The Va$_\text{O}$–Y$_\text{Zr}$ center in ordered Hf$_{0.5}$Zr$_{0.5}$O$_2$ (#7) (on the O site with 1 Hf + 2 Zr neighbours at a mean 2.11 Å, net spin 1 μB at charge +2 and 0 μB at charge +1) was studied in DD-r2SCAN (remark: such values missed their lab check), where its vertical emission energy if radiative (electron capture at charge +2) equals 4.13 eV.
One impact of a neutral 25 eV Ar atom on hydroxylated monoclinic HfO2(-111), with 2.3 terminal OH, 2.3 bridging OH and 2.3 H2O per nm² (incident along the normal, on a line that passes 1.16 Å from H 0.2 Å above the top and 1.18 Å from O 0.3 Å below the top, slab at 0 K, depths below the host's highest atom, negative above it) was studied in r2SCAN molecular dynamics (remark: one trajectory, not a mean), where its depth of the projectile (at 42.1 fs) equals 0.79 Å, its depth of the projectile (at 51.6 fs) equals 1.29 Å, its depth of the projectile (at 59.4 fs) equals 1.48 Å, its depth of the projectile (at 71.3 fs) equals 1.31 Å, its depth of the projectile (at 97.1 fs) equals 0.18 Å and its depth of the projectile (at 107.7 fs) equals -0.39 Å.
Within r2SCAN, an O atom (bonded to 4 In; 3.23 Å from the defect) at an O vacancy holding one H (charge +1; as H on metal; the missing O was bonded to 1 In, 2 Ga and 1 Zn; nearest metals Ga at 1.8 Å, Zn at 1.8 Å, In at 2.2 Å, Ga at 2.9 Å and In at 3.7 Å) in amorphous 2:1:1 indium-gallium-zinc oxide (remark: such values missed their lab check; a learned potential made the glass) is found to have a quadrupole coupling C_Q of ¹⁷O of 2.03 MHz and a field-gradient asymmetry η of 0.72.
Within CCSD(T)//ωB97X-D3(BJ), the gas-phase dissociative ionization e⁻ + P(SiMe3)Cl2 → PCl2 + SiMe3⁺ + 2 e⁻ (remark: not checked against measurements) is found to have a thermochemical threshold energy at 0 K of 9.19 eV.
A surface Ti atom (bonded to 8 Si, and to Cl of the adsorbate; 0.1 Å above the adsorbate-free surface's top heavy atom; one of 2 alike) beside intact adsorbed MoOCl4 on pristine (001) facet of C54-type TiSi$_2$ (coverage 0.64 per nm²) was studied in RPBE ΔSCF on r2SCAN+rVV10 geometries (remark: its lab check passed, but had no case like this; the thin slab distorts; the surface is metastable, as it has a lower form; partly dissociated, with a bond stretched by over 18%; its calibration, in a metal, may not carry over; at best metastable, as a reacted form is lower), where its core-level Ti 2p3/2 binding energy (from the Fermi level, calibrated to one measured line) equals 453.97 eV.
Within binary-encounter-Bethe (BEB) theory on G0W0 levels//ωB97X-D3(BJ), gaseous ScBr2(NH2) (name: amidodibromoscandium) (remark: not checked against measurements) is found to have an electron-impact ionization rate coefficient (Maxwellian electrons, kT = 2 eV) of 5.2e-16 m³/s, an electron-impact ionization rate coefficient (Maxwellian electrons, kT = 3 eV) of 4.3e-15 m³/s, an electron-impact ionization rate coefficient (Maxwellian electrons, kT = 5 eV) of 2.6e-14 m³/s and an electron-impact ionization rate coefficient (Maxwellian electrons, kT = 10 eV) of 1.2e-13 m³/s.
An O atom (neighbours Ga at 1.90 Å (which has 4 O), In at 2.11 Å (5 O), In at 2.25 Å (5 O), In at 2.29 Å (4 O); 2.61 Å from the defect) at an O vacancy with one H 3.4 Å away (charge 0; as H on metal; the missing O was bonded to 2 In and 2 Ga; the metals nearest to the vacant site are In at 2.2 Å, In at 2.3 Å, Zn at 2.4 Å, In at 2.7 Å and Ga at 3.2 Å) in amorphous 2:3:1 indium-gallium-zinc oxide was studied in HSE06 on r2SCAN geometries (remark: a learned potential made the glass; this form is never the stable one in HSE06), where its net s spin on the atom (in its PAW sphere) equals 0.020 electrons and its net p spin on the atom (in its PAW sphere) equals 0.045 electrons.
The Al$_\text{Sn}$–Al$_\text{Sn}$ center in rutile SnO$_2$ (#136) (charge -1, spin 1/2, about Cs symmetry, nucleus: Al with 6 O at 1.87 to 2.16 Å, part of the defect, 2.16 Å from the atom with the most spin) was studied in PBEsol on HSE06 geometries, where its quadrupole coupling eQVzz/h of ²⁷Al equals -3.33 MHz and its net spin on the atom (in its Voronoi cell) equals -0.006 electrons.
Within r2SCAN, vanadium (V, which isn't a vacancy) on Ga's site in zinc-blende GaSb (F-43m) (net spin 2 μB at charge 0 and 3 μB at charge -1) (remark: one charge would lose its carrier to a band; this method missed its lab check) is found to have a transition level above valence band (0/-1) of 0.51 eV and a transition level below conduction band (0/-1) of -0.08 eV.
Mg segregating to the (21$\bar{3}$1) twin boundary of hexagonal close-packed Ru (one solute atom per 0.93 nm²) was studied in PBEsol (remark: only its sign in r2SCAN was checked against measurements), where its Rice-Wang change in the work of separation per solute atom (negative if embrittling) (solute at its most stable site on either fracture surface) equals -1.85 eV.
Within r2SCAN + T-matrix and Boltzmann transport, the point defect Rh$_\text{Zn}$ in wurtzite ZnO (neutral, 3 unpaired electrons, 1e20 defects/cm³) (remark: this method missed its lab check; leaves out scattering by the defect's spin or reorientation; the longest shear waves are probably too slow) is found to have a mean phonon-defect scattering rate from the mass change alone (0.5 THz) of 0.0042 ns⁻¹ and a mean phonon-defect scattering rate from the mass change alone (1 THz) of 0.068 ns⁻¹.
An O atom (bonded to Ru, and to Ti of the surface; one of 2 alike) of intact adsorbed RuO4 on chlorinated rutile TiO2(110), with 2.6 terminal Cl and 2.6 bridging Cl per nm² (coverage 0.87 per nm²) was studied in r2SCAN ΔSCF on r2SCAN+rVV10 geometries (remark: not checked against measurements; less sure, as electrons probably drifted into a level that the hole pulls down), where its core-level O 1s binding-energy shift (relative to O bonded to Ru in gaseous RuO4) equals -1.21 eV and its final-state (screening) part of the O 1s shift (relative to O bonded to Ru in gaseous RuO4) equals -2.45 eV.
A Cl atom (in Cl5Si2; bonded to Si; one of 5 alike) of the adsorbed product of the step O-H* + Si2Cl6 → O-Si(SiCl3)Cl2* + HCl (SiCl3 = trichlorosilyl) on hydroxylated α-quartz SiO$_2$(0001) (9.7 geminal OH/nm²) (coverage 0.70 per nm²) was studied in r2SCAN on r2SCAN+rVV10 geometries (remark: the product may have lower forms), where its Bader charge of Cl (ground state) equals -0.73 e, its Bader charge of Cl (with the core hole, counting its charge) equals 0.03 e, its adsorbate's gain of Bader electrons with the core hole (which overstates the charge transfer) equals 0.08 and its range of the initial-state Cl 2p3/2 shifts over the like atoms (highest less lowest) equals 0.07 eV.
a single Bi adatom on 1L-MoTe$_2$ was studied in transition-state theory on rev-vdW-DF2 with r2SCAN+rVV10's prefactor (remark: the same calculation in r2SCAN+rVV10 missed its lab check on barriers; a closer site of lower spin may have been missed; only a scale, as the barrier is under 3 kT), where its rate per path of hopping in the easiest direction (25 °C) equals 4.5e+10 s⁻¹, its rate per path of hopping in the easiest direction (100 °C) equals 7.6e+10 s⁻¹, its rate per path of hopping in the easiest direction (250 °C) equals 1.4e+11 s⁻¹ and its rate per path of hopping in the easiest direction (400 °C) equals 2e+11 s⁻¹.
SiCl$_4$* dissociation into SiCl$_3$* and Cl* on Si-terminated TaSi$_2$(10$\bar{1}$2) with 6.5 preadsorbed I atoms per nm² (1.53 nm² cell) was studied in harmonic transition-state theory on rev-vdW-DF2 (remark: this method missed its lab check on clean surfaces' barriers; the surface itself rearranges; an adsorbed state may be short-lived; the barrier may be too high, as the path starts above the reactants' lowest state; the layer rearranges into a higher form than its reference, and a lower one may exist; the search may have missed a lower arrangement of the layer; DFT didn't follow the whole path; may be too fast, as any rise to the separated fragments isn't counted), where its log10 of the forward rate constant in s⁻¹ (200 °C) equals -19.4, its log10 of the forward rate constant in s⁻¹ (300 °C) equals -13.9 and its log10 of the forward rate constant in s⁻¹ (400 °C) equals -10.1.
an adlayer of CuCp on Al/Cu-terminated θ-CuAl2(101) (1.41 nm² cell) was studied in rev-vdW-DF2 (remark: not checked against measurements; may be far too high, as forms that rebuild the surface were set aside), where its mean formation energy per adsorbate (5.0 per nm², against Cu(s), CH4(g) and H2(g)) equals 5.96 eV.
Within RPBE//rev-vdW-DF2, CHC* → C2* + H* on Ru/Si-terminated CsCl-type RuSi(110) with 14.4 Si/nm² preadsorbed (0.97 nm² cell) (remark: not checked against measurements; an adsorbed state may be short-lived; the surface itself rearranges) is found to have a reaction energy (each species adsorbed separately) of 0.67 eV.
He interstitial migration in TaN (#189) (in the fastest direction, along [001]) was studied in r2SCAN+rVV10 + harmonic transition-state theory on rescaled r2SCAN geometries and vibrations (remark: not checked against measurements; most of the impurity would be trapped at vacancies, so a measured diffusivity would be lower), where its log10 of the diffusivity in m²/s (100 °C) equals -9.1, its log10 of the diffusivity in m²/s (400 °C) equals -8.1, its log10 of the diffusivity in m²/s (800 °C) equals -7.6, its activation energy of diffusion (Arrhenius slope at 400 °C) equals 0.17 eV and its log10 of the diffusion prefactor D0 in m²/s (400 °C) equals -6.8.
an Ir atom dissolved interstitially in amorphous WO$_3$ (mean over cells' lowest sites) was studied in r2SCAN+rVV10 on r2SCAN geometries (remark: not checked against measurements; a learned potential made the glass; charge or spin leaves the guest in some cells; an electronic state is unsure), where its transition level above valence band (+2/+1) equals 2.18 eV.
Within r2SCAN on HSE06 geometries, the H$_\text{i}$–Ge$_\text{La}$ center in hexagonal La$_2$O$_3$ (charge +1, spin 1/2, about Cs symmetry) (remark: this charge is never the stable one) is found to have a net spin on all the Ge atoms of 0.34 electrons, a net spin on all the H atoms of 0.10 electrons, a net spin on all the La atoms of 0.06 electrons and a net spin on all the O atoms of 0.50 electrons.
an H-occupied O vacancy in amorphous In-Hf oxide with In:Hf = 5:1 was studied in DD-PBE0 (remark: a learned potential made the glass; not checked against measurements; in r2SCAN it would probably ionise first at some sites), where its standard deviation over sites of the lowest single-hop barrier (charge +1, from H on metal to a hydroxyl) equals 0.33 eV and its standard deviation over sites of the lowest single-hop barrier (charge +1, H moves among the metals) equals 0.43 eV.
The reaction Al-O + NH3 → Al-NH2 + H-O of one molecule with one Al-O bond in amorphous Al$_2$SiO$_5$ network (at one 1.72 Å bond picked for a low transition state and for a low product, with the attacked Al bonded to 4 O, and the leaving O to 2 Al at an angle of 169° to the bond) was studied in PBE0-D3(BJ) on r2SCAN+rVV10 geometries (remark: a learned potential made the glass; the attacked bond doesn't fully break), where its calculated gap of the cell at Γ (at the transition state) equals 6.45 eV and its calculated gap of the cell at Γ (in the product) equals 6.48 eV.
The reaction Zn-O + HCl → Zn-Cl + H-O of one molecule with one Zn-O bond in amorphous InGaZnO$_4$ network (at one 1.98 Å bond picked as typical, with the attacked Zn bonded to 4 O, and the leaving O to 3 Zn and 1 In at angles of 86°, 109° and 114° to the bond) was studied in r2SCAN+rVV10 (remark: a learned potential made the glass; the molecule falls apart with no barrier; the attacked bond doesn't fully break), where its calculated gap of the cell at Γ (in the product) equals 1.27 eV.
SiHI$_2$ adsorbed at Co/Si-terminated CoSi(100) with 0.6 nm⁻² of pre-adsorbed iPr-dad (1.56 nm² cell, iPr-dad: 1,4-diisopropyl-1,4-diazabutadiene) was studied in rev-vdW-DF2 (remark: an adsorbed state may be short-lived), where its shortest bond from adsorbate I to surface Co equals 2.63 Å, its shortest bond from adsorbate Si to surface Co equals 2.17 Å, its shortest bond from adsorbate Si to surface Si equals 2.92 Å, its shortest bond from adsorbate I to surface Si equals 3.09 Å, its longest I-Si bond length within the adsorbate equals 2.82 Å and its Si-H bond length within the adsorbate equals 1.52 Å.
Within RPBE at r2SCAN's lattice, B on Ga's site next to Mn on Ga's site in wurtzite GaN (P63mc) (charge 0, C1 symmetry) is found to have a mean distance from B to 4 N neighbours (for the defect's B) of 1.644 Å.
Within HSE06//r2SCAN+rVV10, the reaction HF(g) → HF(surface, split or whole) on H-terminated diamond(100)-(2×1), one H per dimer atom, after adsorption of 1.0 HF per nm² (1.01 nm² cell) (remark: r2SCAN+rVV10 missed its lab check on metals; a rebuilt layer, which a real surface needn't reach) is found to have a mean reaction energy (from zero up to this coverage) of 1.29 eV.
Within HISS, O vacancy near the amorphous La$_2$O$_3$/amorphous HfO$_2$ interface (1.2 Å into the amorphous La2O3 from interface 1, total charge +1, reaction: H in the O vacancy → the vacancy + H on a nearby anion) (remark: one path at one site in one model; an end point may not be fully relaxed; may include a change elsewhere in the stack; the path dips below its start; not checked against measurements) is found to have a forward barrier of 2.75 eV and a reaction energy (final less initial state) of 2.28 eV.
Within ωB97M-V/SMD//B3LYP-D4, the aqueous oxidation of the Si-H bond of Si(SiH3)F2-H (a cluster model of silicon) by H2O2 with HCl (3 further explicit waters, etchant at 1 mol/L, its parts already together, multistep oxidation) (remark: this method missed its lab check) is found to have a Gibbs energy of the reactant complex relative to the separated reactants (25 °C) of 18.6 kJ/mol, a Gibbs energy of the intermediate relative to the separated reactants (adduct, 25 °C) of 54.2 kJ/mol, a Gibbs energy of the second transition state relative to the separated reactants (Si-O forms, H-O forms, Si-H breaks, O-O breaks and H transfer, 25 °C) of 102.5 kJ/mol and a Gibbs energy of the product complex relative to the separated reactants (25 °C) of -450.8 kJ/mol.
Within r2SCAN, polar o-HfO$_2$ with 12.5% of the cations replaced by Al and 3.12% of the O sites left vacant as compensation (clamped to the polar phase's (111) plane at 0% biaxial strain, in its own lowest orientation, one quasi-random Hf28Al4O62 cell) (remark: not checked against measurements) is found to have a shortest edge of the pseudocubic cell of 4.974 Å, a middle edge of the pseudocubic cell of 5.041 Å and a longest edge of the pseudocubic cell of 5.272 Å.
Within HSE06, Be on Al's site next to Ti on Al's site in wurtzite AlN (P63mc) (in its lowest form at each charge) (remark: its two charges lie on unlike sites or axes; not checked against measurements) is found to have a transition level above the valence band top at a hydrostatic volume change of -1.5% (+1/0) of 0.345 eV, a transition level above the valence band top at a hydrostatic volume change of +1.5% (+1/0) of 0.463 eV, a transition level above the valence band top at -2% biaxial strain in the (001) plane (+1/0) of 0.512 eV, a transition level above the valence band top at +2% biaxial strain in the (001) plane (+1/0) of 0.265 eV, a transition level above the valence band top at -1% strain under uniaxial stress along [100] in the most favourable orientation (+1/0) of 0.428 eV and a transition level above the valence band top at +1% strain under uniaxial stress along [100] in the most favourable orientation (+1/0) of 0.374 eV.
the reaction Al(EtCp)Cl* → AlCl* + (EtCp)* on Al/Ir-terminated IrAl(110) was studied in harmonic transition-state theory on RPBE//rev-vdW-DF2 (remark: an adsorbate's ring lies on the surface, and has nearly left its metal), where its log10 of the forward rate constant in s⁻¹ (200 °C) equals 10.8, its log10 of the forward rate constant in s⁻¹ (300 °C) equals 11.2 and its log10 of the forward rate constant in s⁻¹ (400 °C) equals 11.5.
Within B3LYP-D4/C-PCM, the second transition state in the aqueous cleavage of the Hf-N bond of HfF3-NH2 (a cluster model of the oxidised surface of a nitride of Hf) by HF2⁻ (3 further explicit waters, etchant at 1 mol/L, a path on which the metal first binds the new group; at this point: Hf-F forms) is found to have a Hf-N distance (bond to the leaving group) of 2.359 Å, a magnitude of the imaginary frequency of 140 cm-1, a Hf-F distance (forming bond) of 2.872 Å and an angle between the forming bond and the bond to the leaving group of 64 degrees.